{"formula": "WMoSe4", "case": "ultrathin sheet", "xc": "SCAN", "electron affinity [eV]": 3.71}
{"formula": "Mo2S3Te", "case": "ultrathin sheet, +3% in-plane biaxial strain", "xc": "HSE06@PBE", "electron affinity [eV]": 4.07}
{"formula": "As2S3", "case": "ultrathin sheet", "xc": "PBE0@PBE", "electron affinity [eV]": 4.00}
{"formula": "SnO2", "case": "ultrathin sheet", "xc": "HSE06", "electron affinity [eV]": 5.42}
{"formula": "Sb2SeTe2", "case": "sheet, +1.5% biaxial strain in its plane", "xc": "PBEsol", "remark": "doubtful", "electron affinity [eV]": 4.38}
{"formula": "ScSbSeTe2", "case": "ultrathin sheet", "xc": "PBEsol", "remark": "doubtful", "electron affinity [eV]": 4.57}
{"formula": "HfTiS6", "case": "ultrathin sheet, +1% in-plane biaxial strain", "xc": "HSE06", "remark": "doubtful", "electron affinity [eV]": 4.81}
{"formula": "BiIn2SbTe6", "case": "sheet, -1% uniaxial strain along a shortest lattice vector", "xc": "PBE", "remark": "doubtful", "electron affinity [eV]": 5.01}
{"formula": "KI", "case": "sheet, on the lattice of TlI", "xc": "r2SCAN", "electron affinity [eV]": 1.16}
{"formula": "Sb3GaSe4Te2", "case": "ultrathin sheet, +0.5% in-plane biaxial strain", "xc": "HSE06@PBE", "remark": "doubtful", "electron affinity [eV]": 4.55}
{"formula": "SnNBr", "case": "ultrathin sheet", "xc": "HSE06@PBE", "electron affinity [eV]": 4.85}
{"formula": "HfSO4", "case": "ultrathin sheet", "xc": "revPBE", "electron affinity [eV]": 4.71}
{"formula": "HfTiS4", "case": "ultrathin sheet", "xc": "optB88-vdW", "electron affinity [eV]": 5.96}
{"formula": "InBr", "case": "ultrathin sheet", "xc": "PBE", "electron affinity [eV]": 2.64}
{"formula": "ScBiSe2Te", "case": "ultrathin sheet", "xc": "AM05", "remark": "doubtful", "electron affinity [eV]": 4.11}
{"formula": "GeSb2SeTe3", "case": "ultrathin sheet", "xc": "HSE06@PBE", "remark": "doubtful", "electron affinity [eV]": 4.53}
{"formula": "HfS3", "case": "ultrathin sheet", "xc": "PBEsol", "electron affinity [eV]": 4.91}
{"formula": "In3Se2S", "case": "sheet", "xc": "optB86b-vdW", "remark": "doubtful", "electron affinity [eV]": 4.71}
{"formula": "Al2TeSe", "case": "ultrathin sheet", "xc": "PBE+D3(BJ)", "remark": "doubtful", "electron affinity [eV]": 3.61}
{"formula": "Sn2S3Se", "case": "ultrathin sheet, +1% in-plane biaxial strain", "xc": "rSCAN", "remark": "doubtful", "electron affinity [eV]": 5.23}
{"formula": "InS", "case": "ultrathin sheet", "xc": "HSE06@PBE", "electron affinity [eV]": 4.45}
{"formula": "Sb3InSe2Te4", "case": "ultrathin sheet, uniaxial strain of -0.75% in the sheet plane, transverse to the shortest primitive vector", "xc": "LDA", "remark": "doubtful", "electron affinity [eV]": 4.75}
{"formula": "SnS2", "case": "sheet, +0.8% uniaxial strain along a shortest lattice vector", "xc": "HSE06@PBE", "electron affinity [eV]": 5.07}
{"formula": "ZrSSe", "case": "sheet", "xc": "PBE", "remark": "doubtful", "electron affinity [eV]": 5.68}
{"formula": "CaCdCl4", "case": "ultrathin sheet, uniaxial strain of +3% in the sheet plane, transverse to the shortest primitive vector", "xc": "r2SCAN", "electron affinity [eV]": 3.77}
{"formula": "BiInSe3", "case": "ultrathin sheet, uniaxial strain of +1.2% in the sheet plane, transverse to the shortest primitive vector", "xc": "HSE06@PBE", "electron affinity [eV]": 4.92}
{"formula": "Al4Te2SeS", "case": "ultrathin sheet", "xc": "r2SCAN", "remark": "doubtful", "electron affinity [eV]": 3.65}
{"formula": "Sb2Te3", "case": "ultrathin sheet, uniaxial strain of +1% in the sheet plane, transverse to the shortest primitive vector", "xc": "LDA", "electron affinity [eV]": 4.29}
{"formula": "MoSeTe", "case": "ultrathin sheet", "xc": "LDA", "remark": "doubtful", "electron affinity [eV]": 4.38}
{"formula": "V2O5", "case": "ultrathin sheet", "xc": "PBE", "electron affinity [eV]": 6.72}
{"formula": "W3S4Se2", "case": "sheet", "xc": "HSE06@PBE", "remark": "doubtful", "electron affinity [eV]": 2.98}
{"formula": "AuBr", "case": "sheet, -1% biaxial strain in its plane", "xc": "r2SCAN", "electron affinity [eV]": 3.20}